Simulation summary

When the iron protactinium vanadium oxide FePaV₂O₆ (space group P1) is calculated with r2SCAN+U, the shortest V–O bond length is 1.97 Å, the shortest Fe–O bond length is 2.04 Å and the shortest Pa–O bond length is 2.13 Å.

We ran r2SCAN on the calcium iridium zinc silicide CaIrZnSi₂ (space group I4̄m2) and found that its Si–Si nearest-neighbor distance is 2.40 Å, its shortest Ir–Si bond length is 2.44 Å, its shortest Zn–Si bond length is 2.44 Å and its shortest Ca–Si bond length is 3.11 Å.

We ran r2SCAN on ScNb2Ni9 (space group P4/mmm) and found that its shortest Nb–Ni bond length is 2.53 Å, its Ni–Ni nearest-neighbor distance is 2.56 Å and its shortest Sc–Ni bond length is 2.58 Å.

We ran r2SCAN on Fe₃AsN (space group I4/mcm) and found that its shortest Fe–N bond length is 2.00 Å and its shortest Fe–As bond length is 2.44 Å.

We ran r2SCAN on Nb₈C₃N₂ (space group C2/m) and found that its shortest Nb–N bond length is 2.12 Å and its shortest Nb–C bond length is 2.17 Å.

We ran r2SCAN on VRe2Se4 (space group P1) and found that its shortest V–Se bond length is 2.46 Å and its shortest Re–Se bond length is 2.50 Å.

When La3Pt6Zn2 (space group Im-3m) is calculated with r2SCAN, the shortest Pt–Zn bond length is 2.62 Å and the shortest La–Pt bond length is 3.09 Å.

When Li₄NI (space group Pbcm) is calculated with r2SCAN, the shortest Li–N bond length is 1.89 Å and the shortest Li–I bond length is 2.86 Å.

When ordered SnSe₀.₅S₁.₅ (space group Cm) is calculated with r2SCAN+rVV10, the shortest Sn–S bond length is 2.57 Å and the shortest Sn–Se bond length is 2.68 Å.

We ran r2SCAN on intermetallic YZr₂Cu (space group Immm) and found that its shortest Zr–Cu bond length is 2.81 Å and its shortest Y–Cu bond length is 2.99 Å.

We ran r2SCAN+U on the potassium sodium chromium fluoride KNa₂CrF₆ (space group P2₁/c) and found that its shortest Cr–F bond length is 1.90 Å, its shortest Na–F bond length is 2.25 Å and its shortest K–F bond length is 2.44 Å.

When intermetallic MgIn₂Ga₂ (space group P4/mbm) is calculated with r2SCAN, the Ga–Ga nearest-neighbor distance is 2.57 Å, the shortest In–Ga bond length is 2.88 Å and the shortest Mg–Ga bond length is 2.89 Å.

When intermetallic CrRh₂Pt₃ (space group Fddd) is calculated with r2SCAN, the Rh–Rh nearest-neighbor distance is 2.71 Å, the shortest Cr–Pt bond length is 2.72 Å and the shortest Rh–Pt bond length is 2.72 Å.

We ran r2SCAN+rVV10 on C₁₄H₁₃NOS (space group P2₁) and found that its shortest C–H bond length is 1.08 Å, its shortest C–N bond length is 1.36 Å, its C–C nearest-neighbor distance is 1.37 Å, its shortest C–O bond length is 1.44 Å and its shortest C–S bond length is 1.84 Å.

When Sr₃TeS₂ (space group Immm) is calculated with r2SCAN+rVV10, the shortest Sr–S bond length is 2.98 Å and the shortest Sr–Te bond length is 3.15 Å.

We ran r2SCAN+rVV10 on the calcium magnesium chloride Ca₂MgCl₆ (space group C2/m) and found that its shortest Mg–Cl bond length is 2.48 Å and its shortest Ca–Cl bond length is 2.71 Å.